Simulation summary

| Crystal | Space group | System | Method | Result |
|---|---|---|---|---|
| monoclinic hafnium zirconium tin sulfide (HfZrSn2S8) | P21/m, monoclinic | superlattice with 2/2 periodicity | r²SCAN+D3(BJ) | mean bond length at the Zr site for 6-fold coordination 2.574 angstrom; mean bond length at the Hf site for 6-fold coordination 2.553 angstrom |
| Hf2ZrSnS7Te | Cm | 1 + 1 superlattice | r²SCAN+D3(BJ) | mean bond length at the Zr site for 6-fold coordination 2.571 angstrom; mean bond length at the Sn site for 6-fold coordination 2.644 angstrom |